DFT results

crystal, symmetry, theory, remark, result
WRuNi2, "I4/mmm, No. 139", MACE-MPA-0 (machine-learned potential), -, elastic constant C44 158.1 GPa; Poisson's ratio from the Hill-averaged bulk and shear moduli 0.333; longitudinal sound velocity v_l (polycrystalline) 5.686 km s⁻¹; shear sound speed (polycrystalline) 2.843 km s⁻¹; Debye temperature (elastic) 406.7 K
LaScPd2Ga2, "P-3m1, No. 164", PET-MAD-S 1.6 (machine-learned potential), -, elastic constant C44 19.60 GPa; Poisson's ratio from the Hill-averaged bulk and shear moduli 0.352; longitudinal sound velocity v_l (polycrystalline) 3.990 km s⁻¹; shear sound speed (polycrystalline) 1.908 km s⁻¹; Debye temperature (elastic) 234.8 K
SrCaPtAu, F-43m, GGA-PBEsol, -, elastic constant C44 23.52 GPa; Poisson's ratio from the Hill-averaged bulk and shear moduli 0.330; longitudinal sound velocity v_l (polycrystalline) 3.140 km s⁻¹; shear sound speed (polycrystalline) 1.581 km s⁻¹; Debye temperature (elastic) 184.8 K
CaC6, P63/mmc, PET-OMat-S (machine-learned potential), -, elastic constant C44 24.20 GPa; Poisson's ratio from the Hill-averaged bulk and shear moduli 0.229
Fr4K2ICl5, P-3m1, GGA-PBEsol, -, elastic constant C44 10.83 GPa; enthalpy of mixing ΔH_mix from the P-3m1 end members Fr2KI3 and Fr2KCl3 3.454 meV/atom; Poisson's ratio from the Hill-averaged bulk and shear moduli 0.304; longitudinal sound velocity v_l (polycrystalline) 2.310 km s⁻¹; shear sound speed (polycrystalline) 1.226 km s⁻¹; Debye temperature (elastic) 118.2 K
Na2LiWO3F3, R3, PET-MAD-S 1.6 (machine-learned potential), -, elastic constant C44 28.87 GPa; maximum zone-centre phonon frequency ω_max of the modelled cell 930.1 1/cm; Poisson's ratio from the Hill-averaged bulk and shear moduli 0.279; longitudinal sound velocity v_l (polycrystalline) 4.445 km s⁻¹; shear sound speed (polycrystalline) 2.462 km s⁻¹; Debye temperature (elastic) 353.9 K
La2Ni2GeSi, "P-6m2, No. 187", MACE-MPA-0 (machine-learned potential), -, elastic constant C44 24.66 GPa; Poisson's ratio from the Hill-averaged bulk and shear moduli 0.365; longitudinal sound velocity v_l (polycrystalline) 4.034 km s⁻¹; shear sound speed (polycrystalline) 1.858 km s⁻¹; Debye temperature (elastic) 225.3 K
Zr4RuRh, "P4/mmm, No. 123", PET-OMAD-S (machine-learned potential), -, elastic constant C44 59.70 GPa; Poisson's ratio from the Hill-averaged bulk and shear moduli 0.310; longitudinal sound velocity v_l (polycrystalline) 4.946 km s⁻¹; shear sound speed (polycrystalline) 2.597 km s⁻¹; Debye temperature (elastic) 327.0 K
YbNi2P2, Fmmm, MACE-MPA-0 (machine-learned potential), -, elastic constant C44 85.36 GPa; Poisson's ratio from the Hill-averaged bulk and shear moduli 0.270; longitudinal sound velocity v_l (polycrystalline) 5.186 km s⁻¹; shear sound speed (polycrystalline) 2.913 km s⁻¹; Debye temperature (elastic) 400.4 K
Zr5C2N3, "I4/mmm, No. 139", MACE-MPA-0 (machine-learned potential), -, elastic constant C44 145.6 GPa; Poisson's ratio from the Hill-averaged bulk and shear moduli 0.237; longitudinal sound velocity v_l (polycrystalline) 8.312 km s⁻¹; shear sound speed (polycrystalline) 4.881 km s⁻¹; Debye temperature (elastic) 691.9 K
HfCu4Zn4, I4/mmm, PET-MAD-S 1.6 (machine-learned potential), doubtful: it relaxed to a cell whose proportions differ from the given one's by over 8%, elastic constant C44 68.27 GPa; Poisson's ratio from the Hill-averaged bulk and shear moduli 0.347; longitudinal sound velocity v_l (polycrystalline) 4.198 km s⁻¹; shear sound speed (polycrystalline) 2.032 km s⁻¹; Debye temperature (elastic) 284.2 K
ScPO3, "R3m, No. 160", HSE06 hybrid DFT, -, elastic constant C44 22.24 GPa; Poisson's ratio from the Hill-averaged bulk and shear moduli 0.370; longitudinal sound velocity v_l (polycrystalline) 6.788 km s⁻¹; shear sound speed (polycrystalline) 3.082 km s⁻¹; Debye temperature (elastic) 426.4 K